Calculated properties

| crystal | space group | case | functional | remark | result |
|---|---|---|---|---|---|
| alpha-Al<sub>2</sub>O<sub>3</sub> | - | Au<sub>Al</sub> center, net spin 1 μB at charge -1 and 0 μB at charge -2 | hybrid DFT (HSE06) | such energies were too low in their lab check | E<sub>em</sub>^vert (e⁻ capture, initial q = -1) 2.21 eV; E<sub>abs</sub> for electron photoemission to the conduction band from q = -2 (vertical) 5.50 eV; vertical optical emission energy, defect to valence band, charge -2 before capture 2.61 eV; vertical photoionization energy for hole emission from charge state -1 5.90 eV |
| gaseous neopentane | - | C atom (bonded to 4 C), isolated molecule | CCSD(T) with a fixed core hole on r²SCAN+rVV10 geometries | - | C 1s binding energy shift relative to C bonded to 4 H in gas-phase CH<sub>4</sub> -0.27 eV |
| Si<sub>0.5</sub>Ge<sub>0.5</sub>(100) with Si–OH and Ge–H on every dimer, alternating sides along the dimer row | - | surface O atom (bonded to Si, and to Si of the adsorbate; level with the adsorbate-free surface's top heavy atom) beside the adsorbed product of the step O-H* + SiH3(NiPr2) → O-SiH3* + HNiPr2, coverage 0.82 per nm² | r²SCAN+rVV10 | one random arrangement of the alloy; the product may have lower forms | O-Si bond distance 1.65 Å; O–Si(ads) bond length 1.64 Å |
| uncovered (111) face of rhodium | - | surface Rh atom (bonded to 9 Rh, and to Cl of the adsorbate; level with the adsorbate-free surface's top heavy atom; one of 6 alike) beside reacted WOCl4 (split into Cl2OW (on Rh) and 2 × Cl (on Rh)), coverage 1.01 per nm² | RPBE ΔSCF on r²SCAN+rVV10 geometries | its lab check passed, but had no case like this; other products may be lower | binding energy of the Rh 3d5/2 photoemission line (zero at the Fermi level, calibrated using one measured line) 306.91 eV; Rh 3d5/2 CLS relative to the substrate component -0.31 eV |
| reaction Ni(CH2CHCH2)(Cp)* → Ni(CH2CHCH)(Cp)* + H* on Ni/Si-terminated NiSi(111) precovered with 1.7 CH2CHCH2 per nm² | - | 1.16 nm² cell | harmonic transition-state theory on RPBE//rev-vdW-DF2 | may be too fast, as any rise to the separated fragments isn't counted | base-10 logarithm of the forward reaction rate constant in s⁻¹ at 200 °C 2.1; base-10 logarithm of the forward reaction rate constant in s⁻¹ at 300 °C 4.0; base-10 logarithm of the forward reaction rate constant in s⁻¹ at 400 °C 5.4; common logarithm of the reaction probability per surface collision from the gas phase at 300 °C, layer blocking not included -11.8 |
| SiH(CH<sub>3</sub>)<sub>3</sub>* dissociation to Si(CH<sub>3</sub>)<sub>3</sub>* + H* on CH<sub>3</sub>/Ru(0001) with 5.9 CH<sub>3</sub> species/nm² | - | 1.02 nm² cell | harmonic transition-state theory on rev-vdW-DF2 | this method missed its lab check on clean surfaces' barriers; any barrier to entering the layer is left out; may be too fast, as any rise to the separated fragments isn't counted | common logarithm of the reaction probability per surface collision from the gas phase at 300 °C, layer blocking not included -2.8 |
| pristine (101) facet of anatase TiO<sub>2</sub> | - | surface Ti atom (bonded to 5 O, and to S of the adsorbate; 0.8 Å below the adsorbate-free surface's top heavy atom) beside intact adsorbed BuSH, coverage 0.86 per nm² | r²SCAN+rVV10 | - | shortest Ti–O bond 1.84 Å; Ti-O bond length (max) 2.03 Å; Ti–S(ads) bond length 2.71 Å |
| monoclinic HfO<sub>2</sub> | - | W<sub>Hf</sub>-Si<sub>Hf</sub> pair, charge -2, spin 1, about C1 symmetry, nucleus: W with 6 O at 2.02 to 2.24 Å, part of the defect and with the most spin | hybrid DFT (HSE06) | may be spin-contaminated | spin-up minus spin-down electron count in the atom's Voronoi cell 2.267 electrons; PAW-sphere s spin population of the atom 0.107 electrons; p contribution to the site's PAW-sphere spin magnetisation 0.005 electrons; d-orbital spin population in the atom's PAW sphere 2.114 electrons; f-orbital spin population in the atom's PAW sphere 0.002 electrons |
| elementary step AlHCl<sub>2</sub>* → AlHCl* + Cl* at the Al/Ru-terminated (110) surface of RuAl | - | - | RPBE//rev-vdW-DF2 | - | reaction barrier measured from the adsorbed reactant 0.18 eV; E<sub>TS</sub> − E(gas-phase reactant) -1.95 eV |
| sixfold-coordinated site on ScF<sub>3</sub>(100) | - | reaction Sc(NMe2)* + F* + HNMe2(g) → Sc(NMe2)2* + HF(g) at a top Sc atom (originally bonded to 6 F), 1.62 nm² cell | r²SCAN+rVV10 | not checked against measurements; a state may be metastable | reaction energy of the ligand's uptake 1.34 eV |
| gaseous CF3SO3H | - | name: trifluoromethanesulfonic acid | G0W0@ωB97X-D3(BJ)//ωB97X-D3(BJ) | - | binding energy of occupied level 7 counted down from the HOMO, degenerate levels counted once 16.9 eV; binding energy of occupied level 8 counted down from the HOMO, degenerate levels counted once 17.3 eV; binding energy of occupied level 9 counted down from the HOMO, degenerate levels counted once 17.8 eV; binding energy of occupied level 10 counted down from the HOMO, degenerate levels counted once 18.1 eV; binding energy of occupied level 11 counted down from the HOMO, degenerate levels counted once 18.9 eV |
| amorphous In-Ga-Zn oxide (In:Ga:Zn = 3:2:1) | - | In atom (bonded to 6 O at 2.04 to 2.31 Å), defect-free, quenched sample 4 | LAK on r²SCAN geometries | such values missed their lab check, which had only other elements; a learned potential made the glass | ¹¹⁵In C_Q 104 MHz |
| nitrogen vacancy near the Si<sub>3</sub>N<sub>4</sub>/GaN(1-100) interface | - | 2.5 Å into the amorphous Si3N4 from interface 2, at a site bonded to 3 Si | hybrid DFT (HSE06) | one site in one model; not converged with the cell's size; this method missed its lab check; includes rebonding | offset ΔQ of the potential energy minima in the configuration coordinate diagram, +3/+1 6.6 amu^½ Å |
| amorphous In-Zn oxide (In:Zn = 1:2) | - | Zn atom (bonded to 3 O; to 4 O without the defect; 2.74 Å from the defect) at interstitial H (charge -1; as a hydroxyl; nearest metals Zn at 2.2 Å, In at 2.5 Å, Zn at 2.5 Å, Zn at 2.6 Å and Zn at 2.7 Å) | HSE06 on r²SCAN geometries | such values missed their lab check; a learned potential made the glass; it may ionize in a larger cell; metals trap two of the electrons, and in HSE06 such forms are almost never as stable as charge +1; includes a lasting rearrangement of the glass | ⁶⁷Zn NQCC (C_Q) 8.6 MHz |
| cubic CaF<sub>2</sub> | - | v<sub>Ca</sub> center, net spin 1 μB at charge +1 and 0 μB at charge 0 | HISS | this method missed its lab check | transition level ε(+1/0) measured from the VBM 1.66 eV; transition level ε(+1/0) measured down from the CBM 8.94 eV |
| germanium vacancy (V_Ge) in the vicinity of the Ge(001)-GeO<sub>2</sub> interface | - | 7.9 Å into the Ge from interface 1, at a site bonded to 4 Ge, Fermi level at the VBM of Ge, against Ge | hybrid DFT (HSE06) | one site in one model; a nearby site is lower; a lower state of another sort isn't counted; not checked against measurements | defect formation energy in charge state -4 4.94 eV |
| α-cristobalite SiO2(101) with 4.9 single silanols per nm² | - | band of the Si-O stretch of OH bonded to Si (mixed with the bend of OH bonded to Si; motion of the slab's own bonds; the lower in wavenumber of 2 such; 2 modes per cell) at the reacting site after the step O-H* + MoOCl4 → O-MoOCl3* + HCl, 1.6 nm² cell | r²SCAN+rVV10 | such values missed their lab check in r2SCAN+rVV10; the product may have lower forms; less sure, as it couples to atoms that were held | intensity-weighted mean harmonic frequency 888 cm-1 |
| the reaction Mo((CH3)3CN)2(N(CH3)2)2* → Mo(CH3C(CH2)(CH3)N)((CH3)3CN)(N(CH3)2)2* + H* on Si-terminated tetragonal MoSi2(112) precovered with 4.8 Cl per nm² | - | 1.65 nm² cell | optB88-vdW//rev-vdW-DF2 | the same calculation in rev-vdW-DF2 missed its lab check on clean surfaces' barriers; the surface itself rearranges; the layer rearranges into a higher form than its reference, and a lower one may exist | reaction barrier measured from the adsorbed reactant 2.08 eV; E<sub>TS</sub> − E(gas-phase reactant) 0.21 eV |
| interstitial In near the interface of amorphous SiO2 on amorphous InGaZnO4 (model 2) | - | 0.6 Å into the amorphous SiO2 from interface 1, bonded to 6 O at charge +3, bonded to 6 O at charge +1 | TASK | one site in one model; a metastable level in HSE06; the same calculation in HSE06 missed its lab check | (+2/+1) charge transition level above the VBM of amorphous InGaZnO<sub>4</sub> 1.15 eV |
| zinc blende ZnO with Li on 8.33% of the cation sites and compensating vacancies on 4.17% of the O sites | - | stress-free, one quasi-random Zn44Li4O46 cell | DFT (r2SCAN) | not checked against measurements | energy referenced to the wurtzite polymorph 18.2 meV per formula unit |
| wurtzite GaN | P63mc | Be on Ga's site next to Mg on Ga's site, charge -1, spin 1/2, about C1 symmetry, nucleus: Be with 4 N at 1.79 to 1.83 Å, part of the defect, 1.83 Å from the atom with the most spin | hybrid DFT (HSE06) | - | isotropic hyperfine coupling constant for ⁹Be 4.58 MHz; dipolar hyperfine coupling constant T of ⁹Be (A∥ = a<sub>iso</sub> + 2T) -0.99 MHz; ⁹Be quadrupole coupling constant 0.42 MHz; asymmetry parameter η 0.37; spin-up minus spin-down electron count in the atom's Voronoi cell -0.004 electrons; PAW-sphere s spin population of the atom -0.003 electrons |
| single Cl atom interacting with a perfect free-standing monolayer of 1H-WSe<sub>2</sub> | - | - | transition-state theory on RPBE-D3(0) on r²SCAN+rVV10 geometries | not checked against measurements; bonds of the sheet break open; new bonds form within the sheet; the atom probably desorbs more easily than it passes; rough, by a factor of ten or more; no tunnelling | log10 of the rate constant in s⁻¹ for crossing the barrier through the sheet from the landing site at 25 °C -107.5; log10 of the rate constant in s⁻¹ for crossing the barrier through the sheet from the landing site at 400 °C -41.4 |
| reaction Zr(CH3O)(MeCp)2* → Zr(MeCp)2* + CH3O* on Si-terminated ZrSi2(021) (axes c < a < b) | - | - | harmonic transition-state theory on optB88-vdW//rev-vdW-DF2 | the same calculation in rev-vdW-DF2 missed its lab check on barriers; the barrier may be far too high, as the top wasn't joined to the reactant; no saddle, as the path falls straight to the products | base-10 logarithm of the forward reaction rate constant in s⁻¹ at 200 °C 3.2; base-10 logarithm of the forward reaction rate constant in s⁻¹ at 300 °C 4.8; base-10 logarithm of the forward reaction rate constant in s⁻¹ at 400 °C 6.0; log10 of the reverse rate coefficient in s⁻¹ per surface site at 300 °C, for unit coverages of the reacting species -0.8 |
| MgZnSe2 | P-4m2 | W on Zn's site, an ordered alloy | DD-RSH-CAM | - | d<sub>min</sub>(W–Se), q = +2 2.42 Å; Δr(W) from the lattice site, q = +2 0.01 Å; d<sub>min</sub>(W–Se), q = +1 2.50 Å; Δr(W) from the lattice site, q = +1 0.12 Å; d<sub>min</sub>(W–Se), q = -1 2.55 Å; Δr(W) from the lattice site, q = -1 0.61 Å |
| Mo(110), with half a layer of O in threefold hollows (2×1) | - | O atom (in C4H10O3P; bonded to H and P; donating an H bond to O) of reacted BuPO3H2 (split into C4H10O3P (on Mo) and H (on O)), coverage 0.55 per nm² | RPBE ΔSCF on r²SCAN+rVV10 geometries | not checked against measurements; other products may be lower | core-level O 1s binding-energy shift (relative to O bonded to H and P in gaseous BuPO3H2, after adding the adsorbate-free surface's work function) -1.06 eV |
| Si-doped GaP (F-43m, 6.25% of Ga sites substituted, 1.5×10²¹ cm⁻³) | - | periodic array of neutral dopants, at the undoped r2SCAN lattice, no spin-orbit coupling | HSE06 on r²SCAN geometries | this method missed its lab check | calculated change in E<sub>g</sub> on adding as many electrons to the undoped host in jellium -0.061 eV |
| monoclinic O<sub>2</sub>Zr | - | Ta<sub>Zr</sub>-Sr<sub>Zr</sub> pair, charge 0, spin 1/2, about C1 symmetry, nucleus: Zr with 7 O at 2.04 to 2.24 Å, 3.13 Å from the atom with the most spin | PBEsol on HSE06 geometries | this charge is never the stable one | ⁹¹Zr quadrupole coupling constant C<sub>Q</sub> -23.3 MHz; spin-up minus spin-down electron count in the atom's Voronoi cell -0.003 electrons |
| aqueous half-reaction [Cu(HO2)(H2O2)(O2)(H2O)] + H2O + e⁻ ⇌ [Cu(HO2)3(H2O)2]⁻ | - | ligand, in any protonation state: peroxide | PBE0-D3(BJ)/SMD//B3LYP-D4 with 12 explicit outer waters | the method's mean absolute error on like measurements is 0.19 V; a ligand is largely a radical, so the oxidation state is only formal; a species may have a lower form; a species often fell apart among outer waters | standard electrode potential vs SHE 0.80 V |
| hydrogen interstitial (H_i) in amorphous In-Al oxide with In:Al = 2:1 | - | Fermi level at the conduction band minimum, against ½H2 | HISS | a learned potential made the glass; not checked against measurements; some of its traps are shallow in r2SCAN, and may ionise in a larger cell | std. dev. of formation energy over sites, q = -1 0.45 eV |
| a 4-atom Ni cluster on bare wurtzite ZnO(10-10) | - | unreacted with the surface | r²SCAN+rVV10 | this method missed its lab check; the program warned about an electronic state; the flat form isn't level | heaped or upright minus flat-lying energy difference 0.14 eV |
| AlH(CH<sub>3</sub>)<sub>2</sub>* → AlH(CH<sub>3</sub>)* + CH<sub>3</sub>* on Al-terminated Al<sub>3</sub>Ta(110) with 3.6 N(CH<sub>3</sub>)<sub>2</sub> nm⁻² preadsorbed | - | 1.4 nm² cell | harmonic transition-state theory on r²SCAN+rVV10//rev-vdW-DF2 | the same calculation in rev-vdW-DF2 missed its lab check on clean surfaces' barriers; the layer rearranges into a higher form than its reference, and a lower one may exist; any barrier to entering the layer is left out; only an estimate, as no saddle converged | common logarithm of the reaction probability per surface collision from the gas phase at 300 °C, layer blocking not included 0.0 |
| interstitial Ga near the interface of amorphous HfO2 on amorphous InGaZn4O7 | - | 5.0 Å into the amorphous HfO2 from interface 1, bonded to 6 O at charge +3, Fermi level at the VBM of amorphous InGaZn4O7, against α-Ga | HISS | one site in one model; a hybrid's energy for a metal is a doubtful reference; not checked against measurements | defect formation energy in charge state +3 -9.87 eV |